{"formula": "the gas-phase dissociative electron attachment e⁻ + TiCp2Me2 → TiCpMe2⁻ + Cp", "xc": "B2GP-PLYP-D3(BJ)//ωB97X-D3(BJ)", "remark": "not checked against measurements", "thermodynamic threshold (T = 0 K) [eV]": 3.12}
{"formula": "hydroxylated (101) face of α-cristobalite SiO₂ with 4.9 OH nm⁻² present as single silanols", "case": "band of the torsion of OH bonded to Si (mixed with the bend of OH bonded to two Hf; one mode per cell) at the reacting site after the step Hf-O-H* + HfCl4 → Hf-O-HfCl3* + HCl (earlier: HfCl4 binds at O-H and loses Cl as HCl, then H2O replaces the grafted group's Cl with OH, releasing HCl (three times)), 1.6 nm² supercell", "xc": "rev-vdW-DF2", "remark": "such values missed their lab check in r2SCAN+rVV10; the product may have lower forms; less sure, as it couples to atoms that were held", "harmonic vibrational frequency [cm^-1]": 498}
{"formula": "TaN", "sg": "P6̄m2, no. 187", "case": "structure type WC, [0001] tensile test with a constant 2 GPa equal triaxial tensile prestress, otherwise relaxed, stress and strain zeroed after prestressing", "xc": "r²SCAN", "minimum phonon frequency over q-points commensurate with a small supercell at a tensile strain of 10% (excluding acoustic modes at Γ, imaginary given as negative) [THz]": 2.60, "minimum phonon frequency over q-points commensurate with a small supercell at a tensile strain of 15% (excluding acoustic modes at Γ, imaginary given as negative) [THz]": -0.52}
{"formula": "O vacancy near where Al₂O₃ meets the cation-terminated (001) face of In₀.₅Ga₀.₅As", "case": "0.0 Å into the amorphous Al2O3 from interface 2, the lower cation-terminated (001) face of In0.5Ga0.5As against Al2O3, at a site bonded to 1 Al + 1 Ga + 1 In", "xc": "TASK", "remark": "one site in one model; one charge is only metastable; not converged with the cell's size; a lower structure may be missing; the same calculation in HSE06 missed its lab check", "Et − Ev (+2/0), In₀.₅Ga₀.₅As [eV]": 0.91}
{"formula": "Zr atom at an interstitial site inside a suspended 1T-ZrSe₂ monolayer", "xc": "HSE06", "remark": "depends on the cell's size; the same atoms are lower as another defect; not checked against measurements", "binding energy of the free neutral atom to the sheet (positive if bound) [eV]": 4.67}
{"formula": "product complex for the gas-phase ligand-exchange reaction RhCl₃ + AlI₃ → RhCl₂I + AlClI₂", "case": "S = 0", "xc": "PW6B95-D3(BJ)//ωB97X-D3(BJ)", "remark": "not checked against measurements; a ground state's spin is unsure", "ΔH(298 K) relative to separated reactants [kJ/mol]": -281.4}
{"formula": "aqueous cleavage of the Si-O bond of Si(CH(CH3)2)(OH)2-OSiH3 (a cluster model of a low-k film or a silane's monolayer) by HF", "case": "3 extra explicit H2O, [etchant] = 1 M, associative pathway", "xc": "ωB97M-V/SMD//B3LYP-D4", "remark": "this method missed its lab check; the change with temperature is unreliable", "overall free-energy barrier ΔG‡ (80 °C, largest climb from the reactants or any earlier minimum) [kJ/mol]": 76.4, "log₁₀(k_TST/s⁻¹) per bond (80 °C, [etchant] = 1 M)": 1.6}
{"formula": "P42/nmc tetragonal ZrO₂ containing 6.25% silicon on the metal sites", "case": "on a (111) polar-phase template at +3% epitaxial strain, in its own energetically favored orientation, one Zr₃₀Si₂O₆₄ quasirandom configuration", "xc": "LDA", "remark": "not checked against measurements; the tetragonal cell is distorted, and is tetragonal only on average", "shortest cell edge in the pseudocubic setting [Å]": 5.046, "length of the middle pseudocubic axis [Å]": 5.128, "pseudocubic long-axis length [Å]": 5.175}